Simulation summary

| Formula | Symmetry | System | Method | Result | experiment |
|---|---|---|---|---|---|
| silver tin telluride (Ag₂SnTe₂) | P-3m1 | - | HSEsol | calculated E_gap 0.7 eV | - |
| BaSrNCl | R-3m | - | r2SCAN+rVV10 | density ρ 4.58 g/cc; energy relative to the most stable decomposition products 9 meV atom⁻¹; cohesive energy per atom 4.27 eV/atom | - |
| rubidium palladium phosphide (Rb₂PdP₂) | Cmcm | - | HSE06 | calculated minimum direct energy gap 2.09 eV | - |
| potassium beryllium phosphide (KBeP) | P2₁3 | - | HSE06 | calculated minimum direct energy gap 2.23 eV | - |
| scandium iron hydride (Sc₂FeH₂) | I4/mmm | NSP calculation | r2SCAN | average volume per atom 12 Å³/atom | - |
| uvarovite garnet Ca₃Cr₂Si₃O₁₂ | - | - | r2SCAN+U | ΔHf -3.1 eV/atom | formation enthalpy = -6034.6 kJ/mol (uvarovite, 298 K) |
| barium nickel iridium oxide (Ba₂NiIrO₆) | C2/m | - | r2SCAN+U | energy advantage of parallel spin alignment over the best alternative arrangement -32 meV per magnetic atom | - |
| Nb-Os-Ir compound NbOsIr₂ | P4/mmm | (111) surface plane | r2SCAN | work function φ 5.0 eV | - |